DFT results

Task: estimate the rev-vdW-DF2 result for the band of the symmetric B-H stretch of BH2 bonded to two Ge (one mode per cell) at the reacting site after the step B2H6(g) → BH3* + BH3(g) (at the two atoms of one dimer (bare Ge and bare Ge)) on otherwise H-covered Si(001)-2×1, with its top layer of Ge (2.4 nm² cell) (remark: the product may have lower forms).
Answer: harmonic vibrational frequency 2471 1/cm

Q: What does r2SCAN+rVV10 give for the band of the Si-O stretch of OH bonded to Si (mixed with the bend of OH bonded to Si; motion of the slab's own bonds; the highest in wavenumber of 3 such; one mode per cell) at the reacting site after the step O-SiHCl2* + H2O → O-SiHCl(OH)* + HCl (earlier: SiHCl3 binds at O-H and loses Cl as HCl) on a-SiO$_{2}$ (4.1 OH/nm²) (1.5 nm² cell) (remark: such values missed their lab check in r2SCAN+rVV10; one small patch, and a learned potential made the glass; the product may have lower forms)?
A: The harmonic vibrational frequency is 1024 1/cm.